Computed values

PBE+D3(BJ) predicts that Sb2SeTe2 (R3m) (+1.6% biaxial strain in the (0001) plane, other dimensions held) has a ΔE vs. the undeformed cell of 4.826 meV/atom and a direction-averaged in-plane stress σ<sub>ip</sub> (positive for tension) of 1.620 GPa. PET-OMat-S+D3(BJ) (machine-learned potential) gives monoclinic gallium(III) oxide (uniaxial [010] strain of -1%) a ΔE vs. the undeformed cell of 0.896 meV/atom and a stress along the uniaxial loading direction (positive for tension) of -2.692 GPa. MACE-MPA-0+D3(BJ) (machine-learned potential) gives W3MoSe8 (Imm2) (+0.8% biaxial strain in the (010) plane) a ΔE vs. the undeformed cell of 1.808 meV/atom and a direction-averaged in-plane stress σ<sub>ip</sub> (positive for tension) of 1.729 GPa. PET-MAD-S 1.6 (machine-learned potential) gives a two-dimensional structure of bismuth(III) sulfide (biaxial strain ε<sub>∥</sub> = -2%) a ΔE vs. the undeformed cell of 5.975 meV/atom and an average in-plane stress (tensile positive) of -1.745 N/m. PET-OMat-S (machine-learned potential) predicts that pyrite-type CdS<sub>2</sub> (Pa-3, cubic) ([111] axis strained by +3%, remaining dimensions unchanged) has a ΔE vs. the undeformed cell of 5.107 meV/atom and a stress along the uniaxial loading direction (positive for tension) of 2.440 GPa. r2SCAN predicts that a two-dimensional structure of CaH<sub>2</sub>O<sub>2</sub> (biaxial strain ε<sub>∥</sub> = +1.5%) has a ΔE vs. the undeformed cell of 1.453 meV/atom and an average in-plane stress (tensile positive) of 0.945 N/m. PET-MAD-S 1.6 (machine-learned potential) gives Ca<sub>3</sub>SiGe<sub>5</sub> (R3, rhombohedral) ((0001) biaxial strain, ε<sub>∥</sub> = -2.4%, ε<sub>⊥</sub> = 0) a ΔE vs. the undeformed cell of 13.87 meV/atom and a direction-averaged in-plane stress σ<sub>ip</sub> (positive for tension) of -4.345 GPa. SevenNet-l3i5 (machine-learned potential) predicts that MgPb<sub>4</sub>Se<sub>3</sub>Te<sub>2</sub> (Cm, monoclinic) (sheared by +0.75% between the [100] and [010] axes) has a ΔE vs. the undeformed cell of 0.065 meV/atom and a shearing stress of 0.092 GPa. PBE gives zinc germanium nitride (R3m, rhombohedral) (uniaxial [0001] strain of +1%) a ΔE vs. the undeformed cell of 0.957 meV/atom and a stress along the uniaxial loading direction (positive for tension) of 2.522 GPa. PBE predicts that zinc metasilicate ilmenite (uniaxial [1-100] strain of -1.5%) has a ΔE vs. the undeformed cell of 1.934 meV/atom and a stress along the uniaxial loading direction (positive for tension) of -4.380 GPa. PET-OMat-S (machine-learned potential) predicts that C40 tungsten disilicide ((0001) biaxial strain, ε = -1.2%) has a ΔE vs. the undeformed cell of 4.516 meV/atom and a direction-averaged in-plane stress σ<sub>ip</sub> (positive for tension) of -4.538 GPa. PBE predicts that Cd<sub>2</sub>TiGeO<sub>6</sub> (R3, rhombohedral) ((0001) biaxial strain, ε = +1%) has a ΔE vs. the undeformed cell of 2.304 meV/atom and a direction-averaged in-plane stress σ<sub>ip</sub> (positive for tension) of 3.211 GPa. PET-OMat-S (machine-learned potential) predicts that CrNiSe2 (P-3m1) (-0.8% uniaxial strain along [1-100]) has a ΔE vs. the undeformed cell of 0.281 meV/atom and a stress along the uniaxial loading direction (positive for tension) of -0.674 GPa. MACE-MPA-0 (machine-learned potential) predicts that Mn4Se3Te (Pmm2) (-3.6% uniaxial strain along [100]) has a ΔE vs. the undeformed cell of 5.012 meV/atom and a stress along the uniaxial loading direction (positive for tension) of -2.118 GPa. SevenNet-l3i5+D3(BJ) (machine-learned potential) gives MgTaNbO<sub>6</sub> (P-42<sub>1</sub>m, tetragonal) ((100) biaxial strain, ε<sub>∥</sub> = +3%, ε<sub>⊥</sub> = 0) a ΔE vs. the undeformed cell of 25.22 meV/atom and a direction-averaged in-plane stress σ<sub>ip</sub> (positive for tension) of 10.90 GPa. PBEsol gives In<sub>2</sub>AlAsSb<sub>2</sub> (P3m1, trigonal) ((0001) biaxial strain, ε = +3%) a ΔE vs. the undeformed cell of 16.58 meV/atom and a direction-averaged in-plane stress σ<sub>ip</sub> (positive for tension) of 2.761 GPa. PBE+D3(BJ) predicts that In<sub>2</sub>SbI (P6<sub>3</sub>mc, hexagonal) ((0001) biaxial strain, ε = +1%) has a ΔE vs. the undeformed cell of 1.117 meV/atom and a direction-averaged in-plane stress σ<sub>ip</sub> (positive for tension) of 0.431 GPa. MACE-MPA-0 (machine-learned potential) gives tetragonal calcium tungstate ((001) biaxial strain, ε<sub>∥</sub> = -3%, ε<sub>⊥</sub> = 0) a ΔE vs. the undeformed cell of 16.28 meV/atom and a direction-averaged in-plane stress σ<sub>ip</sub> (positive for tension) of -7.045 GPa. rigid-ion Morse (force field) gives SnGeO<sub>4</sub> (P2/c, monoclinic) ((100) biaxial strain, ε = -2.4%) a ΔE vs. the undeformed cell of 16.43 meV/atom and a direction-averaged in-plane stress σ<sub>ip</sub> (positive for tension) of -10.76 GPa. r2SCAN predicts that zinc telluride (F-43m, cubic) ((001) biaxial strain, ε = +0.8%) has a ΔE vs. the undeformed cell of 0.770 meV/atom and a direction-averaged in-plane stress σ<sub>ip</sub> (positive for tension) of 0.534 GPa. r2SCAN predicts that Ba<sub>2</sub>SnTiO<sub>6</sub> (P4mm, tetragonal) (sheared by +1.5% between the [001] and [100] axes) has a ΔE vs. the undeformed cell of 1.011 meV/atom and a shearing stress of 1.611 GPa. PBE gives open-framework silicon (Si24) (Cmcm, orthorhombic) ((001) biaxial strain, ε<sub>∥</sub> = -2.25%, ε<sub>⊥</sub> = 0) a ΔE vs. the undeformed cell of 15.22 meV/atom and a direction-averaged in-plane stress σ<sub>ip</sub> (positive for tension) of -5.125 GPa. PET-MAD-S 1.6+D3(BJ) (machine-learned potential) gives LaOBiS<sub>2</sub> (P4/nmm, tetragonal) (uniaxial [110] strain of +0.75%) a ΔE vs. the undeformed cell of 0.536 meV/atom and a stress along the uniaxial loading direction (positive for tension) of 1.034 GPa. r2SCAN predicts that Na3OCl (Pm-3m) (-2% biaxial strain in the (001) plane) has a ΔE vs. the undeformed cell of 4.344 meV/atom and a direction-averaged in-plane stress σ<sub>ip</sub> (positive for tension) of -2.045 GPa. CHGNet 0.3.0 (machine-learned potential) predicts that BaAlGeH (P3m1, trigonal) (uniaxial [0001] strain of -0.75%) has a ΔE vs. the undeformed cell of 0.115 meV/atom and a stress along the uniaxial loading direction (positive for tension) of -0.233 GPa. MACE-MPA-0+D3(BJ) (machine-learned potential) predicts that MgZn<sub>2</sub>In<sub>2</sub>O<sub>6</sub> (R3m, rhombohedral) ((0001) biaxial strain, ε = +0.8%) has a ΔE vs. the undeformed cell of 1.419 meV/atom and a direction-averaged in-plane stress σ<sub>ip</sub> (positive for tension) of 2.153 GPa. MACE-MPA-0 (machine-learned potential) gives ScAl<sub>3</sub>O<sub>6</sub> (R3, rhombohedral) ((0001) biaxial strain, ε = -1.5%) a ΔE vs. the undeformed cell of 6.494 meV/atom and a direction-averaged in-plane stress σ<sub>ip</sub> (positive for tension) of -7.487 GPa. PBE predicts that In<sub>3</sub>P<sub>2</sub>As (C222, orthorhombic) (uniaxial [010] strain of +0.5%) has a ΔE vs. the undeformed cell of 0.114 meV/atom and a stress along the uniaxial loading direction (positive for tension) of 0.263 GPa. PET-MAD-S 1.6 (machine-learned potential) predicts that Cs2Rb2Cl3Br (P4mm) (+1.6% biaxial strain in the (100) plane, other dimensions held) has a ΔE vs. the undeformed cell of 2.103 meV/atom and a direction-averaged in-plane stress σ<sub>ip</sub> (positive for tension) of 0.589 GPa. PET-OMat-S (machine-learned potential) gives AgInAu<sub>2</sub>Sn (P3m1, trigonal) ((10-10) biaxial strain, ε = -2.4%) a ΔE vs. the undeformed cell of 0.760 meV/atom and a direction-averaged in-plane stress σ<sub>ip</sub> (positive for tension) of -0.252 GPa. PBEsol+D3 gives sinoite (disilicon dinitride oxide) (uniaxial [001] strain of -1%) a ΔE vs. the undeformed cell of 1.237 meV/atom and a stress along the uniaxial loading direction (positive for tension) of -2.919 GPa. SevenNet-l3i5 (machine-learned potential) predicts that Nb<sub>2</sub>CN (R-3m, rhombohedral) ((0001) biaxial strain, ε = +3.6%) has a ΔE vs. the undeformed cell of 30.93 meV/atom and a direction-averaged in-plane stress σ<sub>ip</sub> (positive for tension) of 12.01 GPa.